Calculated properties

Q: What does RPBE//rev-vdW-DF2 give for SiH2I(ads) → SiH2(ads) + I(ads) on TiSi(210) (Si termination, b < c < a setting) (remark: not checked against measurements)?
A: The reaction energy (each species adsorbed separately) is 0.00 eV.

Task: estimate the rev-vdW-DF2 on r2SCAN+rVV10 geometries result for the reaction Si-O + H2 → Si-H + H-O of one molecule with one Si-O bond in phosphosilicate glass with one P to eight Si (modelled as Si32P4O74) (at one 1.63 Å bond picked for a low transition state, with the attacked Si bonded to 4 O, and the leaving O to 2 Si at an angle of 132° to the bond) (remark: the same calculation in r2SCAN+rVV10 missed its lab check on reaction energies; the glass is a bond-switching model).
Answer: reaction energy (from the free gas and the empty glass, negative if favourable) 0.82 eV

Task: estimate the rev-vdW-DF2//r2SCAN+rVV10 result for the reaction [C5H7O2]* + RuCpEt(CO)2 → [C5H7O2]Ru(C5H5)Et(CO)* + CO (RuCpEt(CO)2 = dicarbonyl(cyclopentadienyl)(ethyl)ruthenium) at a full inhibitor layer of acetylacetone (enol) (bound by Hacac + NH2* → C5H7O2* + NH3; 3.4 per nm²), less one molecule per cell, on amorphous Si3N4 with 4.3 NH2 and 4.3 NH per nm² (1.16 nm² cell) (remark: not checked against measurements; its edge-sharing tetrahedra may be unusually reactive; one patch of a glass that a learned potential made; the separated products may be too high; the slab has a lower form).
Answer: reaction energy (from the separated reactants to the separated products) 1.15 eV

Q: What does r2SCAN+rVV10 give for the reaction [C2H5O]* + HfCl4 → Cl* + [C2H5O]HfCl3 at a full inhibitor layer of ethanol (bound by EtOH → C2H5O* + ½ H2; 5.9 per nm²) on bare (110) face of molybdenum (1.54 nm² supercell) (remark: not checked against measurements; the separated products may be too high)?
A: The reaction energy (from the separated reactants to the separated products) is -0.72 eV.

Task: estimate the r2SCAN+rVV10//rev-vdW-DF2 result for the reaction Ru(cod)* → Ru* + cod* on Ru(0001) (cod: 1,5-cyclooctadiene) (remark: this method puts whole depositions too far uphill).
Answer: reaction energy (each species adsorbed separately) -0.27 eV

Q: What does r2SCAN+rVV10 give for the reaction Si-O + HCl → Si-Cl + H-O of one molecule with one Si-O bond in Si27C18O45H54 supercell representing low-k OSG (SiCOH) with 2 terminal methyls per 3 Si (attack on Si bonded to 4 O, cleaving one typical 1.62 Å bond to O that bridges 2 Si at 145°) (remark: this method missed its lab check on reaction energies; the glass is a bond-switching model)?
A: The reaction energy (from the free gas and the empty glass, negative if favourable) is 0.52 eV.

Task: estimate the optB88-vdW//r2SCAN+rVV10 result for the reaction O-H* + Si2Cl6 → O-SiCl3* + SiHCl3 on methylated amorphous SiO2 (a model of SiOCH), with 2.8 Si-CH3 and 1.4 OH per nm² (1.45 nm² cell) (remark: not checked against measurements; one patch of a glass that a learned potential made; the slab may have a lower form).
Answer: reaction energy (from the separated reactants to the adsorbed products) -2.17 eV, reaction energy (from the separated reactants to the separated products) -1.44 eV and desorption energy of the gaseous product 0.74 eV

Task: estimate the rev-vdW-DF2 result for cleavage of hydrogen from surface-bound CH3N(CH2)CH3, with CH3N(CH2)CH2 and H both staying adsorbed, on RuAl(100) terminated by aluminum (remark: not checked against measurements).
Answer: reaction energy (each species adsorbed separately) 0.14 eV

Task: estimate the optB88-vdW//rev-vdW-DF2 result for Ta(CH3)2NCl2* decomposition to Ta(CH3)NCl2* and CH3* over the N-terminated (10-11) facet of epsilon-TaN (remark: this method puts whole depositions too far uphill).
Answer: reaction energy (each species adsorbed separately) -1.04 eV

Q: What does r2SCAN+rVV10//rev-vdW-DF2 give for *MoO(NH)(OH) → *MoO(NH) + *OH on β-Mo2N(001) (Mo/N-terminated) (remark: this method puts whole depositions too far uphill)?
A: The reaction energy (each species adsorbed separately) is -0.05 eV.

Task: estimate the optB88-vdW//r2SCAN+rVV10 result for the reaction MoCl5 → MoCl4* + Cl* at a full inhibitor layer of acetic acid (bound by AcOH → C2H3O2* + ½ H2; 7.2 per nm²) on bare (111) face of platinum (1.67 nm² supercell) (remark: not checked against measurements; a surface atom is drawn up, over an unknown barrier; includes a rearrangement of the surface; the inhibitors move aside, over an unknown barrier).
Answer: reaction energy (from the separated reactants to the adsorbed products) -0.22 eV

Task: estimate the rev-vdW-DF2 result for the reaction Al(CH3CH(CH2)CH3)2(acac)* → Al(CH3CH(CH2)CH3)(acac)* + CH3CH(CH2)CH3* on Al-terminated θ-CuAl2(001) (acac: acetylacetonate) (remark: this method puts whole depositions too far uphill).
Answer: reaction energy (each species adsorbed separately) -0.34 eV

Q: What does RPBE//rev-vdW-DF2 give for the reaction TiCpCl3* → TiCpCl2* + Cl* on Al-terminated γ-TiAl(110) (remark: this method puts whole depositions too far uphill; may include the slab's own magnetism)?
A: The reaction energy (each species adsorbed separately) is -0.37 eV.

Q: What does PBE0-D3(BJ) on r2SCAN+rVV10 geometries give for the reaction Si-O + H2 → Si-H + H-O of one molecule with one Si-O bond in glassy HfSiO4 (attack on Si bonded to 4 O, cleaving one typical 1.61 Å bond to O that bridges 2 Si at 136°) (remark: the same calculation in r2SCAN+rVV10 missed its lab check on reaction energies; a learned potential made the glass; other bonds change too; the search is unsure in glasses with a metal; the attacked bond doesn't fully break)?
A: The reaction energy (from the free gas and the empty glass, negative if favourable) is 1.75 eV.

Q: What does r2SCAN+rVV10//rev-vdW-DF2 give for *CH3CHO → *CH3CO + *H over Ir(111) (remark: not checked against measurements)?
A: The reaction energy (each species adsorbed separately) is -0.93 eV.

Task: estimate the rev-vdW-DF2 on r2SCAN+rVV10 geometries result for the reaction Si-H + HBr → Si-Br + H2 of one molecule with one Si-H bond in amorphous SiN:H network in which H makes up 20% of the atoms (Si44N62H26 cell) (at one 1.48 Å bond selected for a low transition-state energy, attacked Si coordinated by H (1.48 Å) and three N (1.72, 1.73 and 1.75 Å), leaving H by 1 Si) (remark: the same calculation in r2SCAN+rVV10 missed its lab check on reaction energies; the glass is a bond-switching model).
Answer: reaction energy (from the free gas and the empty glass, with the by-product removed to the gas, negative if favourable) -0.80 eV

Task: estimate the optB88-vdW//r2SCAN+rVV10 result for the reaction [C8H17S]* + Mo(CO)6 → [C8H17S]Mo(CO)5* + CO at a full inhibitor layer of 1-octanethiol (bound by OctSH + OH* → C8H17S* + H2O; 4.5 per nm²) on a-Al2O3 with a surface OH coverage of 7.2 per nm² (1.11 nm² supercell) (remark: not checked against measurements; one patch of a glass that a learned potential made; the separated products may be too high; the slab has a lower form).
Answer: reaction energy (from the separated reactants to the separated products) 1.68 eV

Task: estimate the rev-vdW-DF2//r2SCAN+rVV10 result for the etch step H(g) → H (on its neighbour Si), with the surface's Ge-Si parted (the first reaction of H• near the Ge-Si back bond of (*Si)2(*SiF)GeF) on Si0.5Ge0.5(100)-(2×1), with one F on each dimer atom (at a site where one Si atom starts bonded to Si at 2.35, Ge at 2.39, Ge at 2.40, Ge at 2.40 Å, 1.22 nm² cell) (remark: not checked against measurements; its electronic state is in doubt; one random arrangement of the alloy).
Answer: reaction energy (from the separated reactants to the product) -1.39 eV

Task: estimate the HSE06-D3(BJ)//r2SCAN+rVV10 result for the reaction O-H* + MoCl5 → O-MoCl4* + HCl at a full inhibitor layer of butanethiol (bound by BuSH + OH* → C4H9S* + H2O; 4.1 per nm²), less one molecule per cell, on amorphous WO3 with 4.1 OH/nm² (model of the native oxide on W) (1.46 nm² supercell) (remark: not checked against measurements; a structure isn't fully relaxed; one patch of a glass that a learned potential made).
Answer: reaction energy (from the separated reactants to the separated products) -0.23 eV

Q: What does r2SCAN+rVV10 give for the etch step (*Si)SiH3 + *Si-H → *Si-*Si + SiH4(g), where the two that stay were already bonded before the step (SiH4 leaving, with a neighbour's H; once the site has reacted with 2 H2) on silicon (100)-(2×1) with a single hydrogen on each dimer atom (1.18 nm² surface cell) (remark: not checked against measurements)?
A: The reaction energy (to the separated products, at the best site found) is 1.63 eV and the reaction energy (to the adsorbed products, before desorption) is 1.73 eV.

Q: What does RPBE//r2SCAN+rVV10 give for the etch step XeF2(g) → 2 F (each on 1 Ti) + Xe (on 1 Ti) (XeF2 breaking its Xe-F bond) on clean TiC(100) surface (1.21 nm² surface cell) (remark: not checked against measurements)?
A: The reaction energy (from the separated reactants to the product) is -4.19 eV.

Q: What does r2SCAN+rVV10//rev-vdW-DF2 give for *CH3CHCH2 → *CH3CHCH + *H over Rh(211) (remark: not checked against measurements; the slab's lower magnetic state isn't used)?
A: The reaction energy (each species adsorbed separately) is -0.03 eV.

Task: estimate the HSE06-D3(BJ)//r2SCAN+rVV10 result for the reaction As (second layer) + Si (top layer) → As (top layer) + Si (second layer) (direct exchange between the top two layers; the two bonded atoms swap places directly, with no adatom or vacancy to help) on clean Si(001)-2×1 with −1.5% in-plane biaxial strain (2.29 nm² surface cell) (remark: not checked against measurements; its electronic state is in doubt).
Answer: reaction energy -0.98 eV

Q: What does RPBE//rev-vdW-DF2 give for the surface reaction CH3CH_ads → CH3C_ads + H_ads on CoSi(100), Co/Si termination (remark: not checked against measurements)?
A: The reaction energy (each species adsorbed separately) is 0.42 eV.

Q: What does RPBE//r2SCAN+rVV10 give for the reaction HfCp(OMe)3 → C8H13HfO3* + H* (by C-H scission; HfCp(OMe)3 = (cyclopentadienyl)trimethoxohafnium) on bare (111) face of copper (0.88 nm² supercell) (remark: not checked against measurements)?
A: The reaction energy (from the separated reactants to the adsorbed products, with the surface annealed) is 1.71 eV.

Q: What does r2SCAN+rVV10 give for the etch step *GaF2 + HF(g) → *GaF2-F + H (on 1 O) (HF splitting its H-F bond; once the site has reacted with 2 HF) on clean surface of amorphous InGaZnO4 (1.16 nm² surface cell) (remark: not checked against measurements; a surface atom is also pulled from its site; one patch of a glass that a learned potential made; other bonds change too; the product isn't quite the equation's)?
A: The reaction energy (from the separated reactants to the product) is -0.54 eV.

Task: estimate the RPBE//r2SCAN+rVV10 result for the etch step *Al + *F → AlF(g) (the Al is an adatom, and takes F from the terrace) on NiAl(110) with 1.1 F per nm² on the terrace (0.92 nm² surface cell) (remark: not checked against measurements; another form of the site takes a further ligand with no barrier).
Answer: reaction energy (to the separated products) 0.43 eV and reaction energy (to the adsorbed products, before desorption) -1.45 eV

Task: estimate the r2SCAN+rVV10//rev-vdW-DF2 result for the reaction BHCl2* → BHCl* + Cl* on W(110) (remark: not checked against measurements).
Answer: reaction energy (each species adsorbed separately) -1.04 eV

Task: estimate the optB88-vdW//rev-vdW-DF2 result for SiN(CH3)2_ad → N(CH3)2_ad + Si_ad on Si-terminated NbSi2 (10-12) (remark: not checked against measurements).
Answer: reaction energy (each species adsorbed separately) -0.24 eV

Task: estimate the r2SCAN on r2SCAN+rVV10 geometries result for the reaction Si-N + HF → Si-F + H-N of one molecule with one Si-N bond in amorphous Si4O5N2 (at one 1.62 Å bond picked for a low transition state, with the attacked Si bonded to 3 N and 1 O, and the leaving N to 2 Si at an angle of 142° to the bond) (remark: the same calculation in r2SCAN+rVV10 missed its lab check on reaction energies; a learned potential made the glass; the attacked bond doesn't fully break).
Answer: reaction energy (from the free gas and the empty glass, negative if favourable) -1.91 eV

Task: estimate the optB88-vdW//rev-vdW-DF2 result for the reaction N(CH3)2* → CH3NCH2* + H* on Si-terminated MnP-type RhSi(011) (axes b < a < c) (remark: not checked against measurements).
Answer: reaction energy (each species adsorbed separately) 0.55 eV

Q: What does RPBE//r2SCAN+rVV10 give for the ligand transfer F* + NbCl5 → Cl* + NbFCl4, which hands Cl to a top Zn atom (originally bonded to 4 F and 1 O) on fluorinated wurtzite ZnO (10-10) surface with an F coverage of 11.9 nm⁻² (1.34 nm² surface cell) (remark: not checked against measurements; the surface is metastable, as it has a lower form)?
A: The reaction energy (from the separated reactants to the separated products) is -0.67 eV, the reaction energy (from the separated reactants to the adsorbed products, before desorption) is -0.04 eV and the desorption energy of the gaseous product is -0.62 eV.